Simulation summary

## InTeS in Cmcm
GGA-PBEsol results
bulk modulus: 41 GPa

## Al3CoCr2 in P4/mmm
MACE-MPA-0 (machine-learned potential) results
remark: not the ground state
bulk modulus: 120 GPa

## InAl2Y6Ag3 in Immm
PET-OMat-S (machine-learned potential) results
bulk modulus: 61 GPa

## Cu2GeSe3 (copper germanium selenide) in Cmc2_1
GGA-PBEsol results
bulk modulus: 70 GPa

## Li4Au in I4/mmm
HSE results
bulk modulus: 24 GPa

## CuMoTi2 in P4/mmm
EAM (force field) results
remark: doubtful: it relaxed to a cell whose proportions differ from the given one's by over 8%
bulk modulus: 134 GPa

## Heusler InPd2Ti
GGA-PBEsol results
bulk modulus: 163 GPa

## rock-salt titanium nitride in Fm-3m
GGA-PBEsol results
bulk modulus: 300 GPa
experimental value: bulk modulus 292 GPa